DFT results

Calculations on ZrPtIn(110) surface in F$\bar{4}$3m (d$_{slab}$ = 6.7 Å) with SG4 (remark: doubtful: it includes the strain energy of another functional's geometry) yield a surface energy per unit area of 1.6 J m-2.

With DFT (r2SCAN), we obtain for RuCo$_{3}$Cu(11$\bar{2}$0) surface in R3m (d$_{slab}$ = 6.3 Å) (remark: doubtful: it includes the strain energy of another functional's geometry) a surface energy per unit area of 2.3 J m-2.